First-principles data

Calculations on a free-standing 0.78 nm thick (001) film of MoSi2 [I4/mmm] (6 atomic layers, both faces Si-terminated and cut 1.29 Å above the next Mo layer, with 9.7 N atoms/nm² adsorbed in an ordered layer on the top face) with RPBE on rescaled r2SCAN geometries yield an electronic density of states D(E_F) per atom of the conducting material of 0.586 states/(eV atom).

Calculations on a free-standing 0.44 nm thick (101) film of Al3Ti [I4/mmm] (D022 structure, 5 atomic layers, both faces Al-terminated and cut 0.87 Å above the next Al layer) with RPBE on rescaled r2SCAN geometries (remark: functionals differ widely on its moments) yield a g(E_F), electronic density of states per atom at the Fermi level of 0.547 states/(eV atom).

Calculations on randomly placed interstitial B atoms in Rh [Fm-3m] (c = 5.8/100 per lattice site) with r2SCAN on PBEsol geometries yield a g(E_F), electronic density of states per atom at the Fermi level of 1.2 states/(eV atom).

Calculations on a free-standing 1.26 nm diameter [100] nanowire of Mo [Im-3m] (25-atom repeat unit) with PBEsol on rescaled r2SCAN geometries yield a g(E_F), electronic density of states per atom at the Fermi level of 1.06 states/(eV atom).

Calculations on randomly placed Al vacancies in RhAl [Pm-3m] (c = 11.8/100 per lattice site, or 24% relative to Al sites only) with LDA on PBEsol geometries yield a g(E_F), electronic density of states per atom at the Fermi level of 0.43 states/(eV atom).

Calculations on randomly placed Si atoms on W sites in W [Im-3m] (c = 12.0/100 per lattice site) with r2SCAN on PBEsol geometries yield a g(E_F), electronic density of states per atom at the Fermi level of 0.41 states/(eV atom).

Calculations on a free-standing 2.95 nm thick (110) film of RuAl [Pm-3m] (14 atomic layers, with 7.9 N atoms/nm² adsorbed in an ordered layer on the top face) with PBEsol on rescaled r2SCAN geometries (remark: functionals differ widely on its moments) yield an electronic density of states D(E_F) per atom of the conducting material of 0.822 states/(eV atom).

With r2SCAN on PBEsol geometries, we obtain for randomly placed Mo atoms on Ta sites in Ta2N [P-3m1] (c = 12.1/100 per lattice site, or 18% relative to Ta sites only) (remark: a cell changed shape, which a film might not allow) a g(E_F), electronic density of states per atom at the Fermi level of 0.44 states/(eV atom).

Calculations on a free-standing 0.73 nm thick (111) film of CoAl [Pm-3m] (9 atomic planes, top and bottom surfaces terminated by aluminum) with r2SCAN on rescaled PBEsol geometries yield a g(E_F), electronic density of states per atom at the Fermi level of 0.660 states/(eV atom).

Calculations on a free-standing 1.73 nm diameter [111] nanowire of Ta [Im-3m] (37-atom repeat unit) with RPBE on rescaled r2SCAN geometries (remark: functionals differ widely on its moments; its moments gain little, and may vanish with more k-points) yield a g(E_F), electronic density of states per atom at the Fermi level of 0.988 states/(eV atom).

With DFT (PBEsol), we obtain for randomly placed Al atoms on Hf sites in HfN [Fm-3m] (c = 5.8/100 per lattice site, or 12% relative to Hf sites only) a g(E_F), electronic density of states per atom at the Fermi level of 0.28 states/(eV atom).

With LDA on PBEsol geometries, we obtain for amorphous Ru80P20 (melt-quenched) (remark: a learned potential made the glass) an electronic DOS N(ε_F) per atom of 0.88 states/(eV atom).

Calculations on randomly placed Si vacancies in TiSi2 [Fddd] (c = 11.9/100 per lattice site, or 18% relative to Si sites only) with LDA on PBEsol geometries (remark: the lattice partly rebuilt itself on relaxing; a cell changed shape, which a film might not allow; not fully relaxed) yield a g(E_F), electronic density of states per atom at the Fermi level of 0.55 states/(eV atom).

Calculations on a free-standing 0.44 nm diameter [2-1-10] nanowire of Ru [P6_3/mmc] (3-atom repeat unit) with PBEsol on rescaled r2SCAN geometries yield a g(E_F), electronic density of states per atom at the Fermi level of 1.49 states/(eV atom).

With RPBE on rescaled r2SCAN geometries, we obtain for a free-standing 3.06 nm thick (111) film of NiAl [Pm-3m] (37 atomic planes, top and bottom surfaces terminated by aluminum) a g(E_F), electronic density of states per atom at the Fermi level of 0.480 states/(eV atom).

Calculations on randomly placed N atoms on C sites in TaC [Fm-3m] (c = 12.0/100 per lattice site, or 24% relative to C sites only) with LDA on PBEsol geometries yield a g(E_F), electronic density of states per atom at the Fermi level of 0.34 states/(eV atom).

Calculations on randomly placed Si vacancies in Hf2Si [I4/mcm] (c = 6.2/100 per lattice site, or 19% relative to Si sites only) with r2SCAN on PBEsol geometries yield a g(E_F), electronic density of states per atom at the Fermi level of 0.46 states/(eV atom).

With RPBE on rescaled r2SCAN geometries, we obtain for a free-standing 2.32 nm thick (110) film of Ir [Fm-3m] (17 atomic layers) a g(E_F), electronic density of states per atom at the Fermi level of 1.15 states/(eV atom).

With PBEsol + non-self-consistent spin-orbit coupling on rescaled r2SCAN geometries, we obtain for a free-standing 0.45 nm thick (112) film of TaAs [I4_1md] (asymmetric slab of 4 atomic layers, Ta-terminated top surface) a g(E_F), electronic density of states per atom at the Fermi level of 0.0959 states/(eV atom).

With PBEsol on rescaled r2SCAN geometries, we obtain for a free-standing 3.14 nm thick (100) film of IrAl [Pm-3m] (21 atomic planes, top and bottom surfaces terminated by aluminum) a g(E_F), electronic density of states per atom at the Fermi level of 0.308 states/(eV atom).

With r2SCAN on PBEsol geometries, we obtain for randomly placed interstitial O atoms in NbSi2 [P6_222] (c = 3.2/100 per lattice site) a g(E_F), electronic density of states per atom at the Fermi level of 0.35 states/(eV atom).

With DFT (r2SCAN), we obtain for a free-standing 0.72 nm thick (110) film of Al3Sc [Pm-3m] (thickness 5 atomic layers, two Al-terminated surfaces, plus an ordered top-side O adlayer, areal density 4.2 at./nm²) an electronic density of states D(E_F) per atom of the conducting material of 0.298 states/(eV atom).

Calculations on randomly placed P atoms on Cu sites in Cu [Fm-3m] (c = 12.0/100 per lattice site) with LDA on PBEsol geometries yield a g(E_F), electronic density of states per atom at the Fermi level of 0.30 states/(eV atom).

With DFT (PBEsol), we obtain for randomly placed V vacancies in VSi2 [P6_222] (c = 3.2/100 per lattice site, or 10% relative to V sites only) a g(E_F), electronic density of states per atom at the Fermi level of 0.42 states/(eV atom).

With r2SCAN on PBEsol geometries, we obtain for randomly placed C vacancies in TiC [Fm-3m] (2.9 per 100 lattice sites, or 6% of the C sites) a g(E_F), electronic density of states per atom at the Fermi level of 0.15 states/(eV atom).

Calculations on randomly placed Al atoms on Zr sites in ZrN [Fm-3m] (c = 12.0/100 per lattice site, or 24% relative to Zr sites only) with LDA on PBEsol geometries yield a g(E_F), electronic density of states per atom at the Fermi level of 0.25 states/(eV atom).

With PBEsol + non-self-consistent spin-orbit coupling on rescaled r2SCAN geometries, we obtain for a free-standing 0.9 nm thick (010) film of PtSi [Pnma] (5 atomic layers) a g(E_F), electronic density of states per atom at the Fermi level of 0.326 states/(eV atom).

Calculations on a free-standing 0.73 nm diameter [110] nanowire of Au [Fm-3m] (7-atom repeat unit) with DFT (r2SCAN) yield a g(E_F), electronic density of states per atom at the Fermi level of 0.257 states/(eV atom).

With DFT (r2SCAN), we obtain for a free-standing 0.42 nm diameter [111] nanowire of Mo3Si [Pm-3n] (8 atoms per repeat, as Mo6Si2) (remark: partly reconstructed from the ideal cut) a N(E_F) (with broadening, E_F within the gap) of 0.000 states/(eV atom).

Calculations on randomly placed interstitial H atoms in CoSi [P2_13] (c = 12.0/100 per lattice site) with DFT (PBEsol) yield a g(E_F), electronic density of states per atom at the Fermi level of 0.42 states/(eV atom).

With DFT (r2SCAN), we obtain for a free-standing 1.77 nm thick (001) film of NbAs [I4_1md] (12-atomic-layer slab, asymmetric termination, ordered H adsorption on the Nb-terminated top side at a coverage of 8.3 × 10¹⁴ atoms/cm²) (remark: magnetic here, unlike the bulk, perhaps spuriously; functionals differ widely on its moments) an electronic density of states D(E_F) per atom of the conducting material of 0.266 states/(eV atom).

Calculations on a free-standing 1.17 nm thick (110) film of Nb [Im-3m] (5 atomic layers) with RPBE on rescaled r2SCAN geometries yield a g(E_F), electronic density of states per atom at the Fermi level of 1.38 states/(eV atom).